DFT results

Task: estimate the r2SCAN with semicore states result for an O atom (bonded to 2 In and 1 Zn at 1.99 to 2.16 Å) in amorphous 5:1:6 indium-gallium-zinc oxide (no defects, quench #2) (remark: such values missed their lab check; a learned potential made the glass).
Answer: quadrupole coupling C_Q of ¹⁷O 4.49 MHz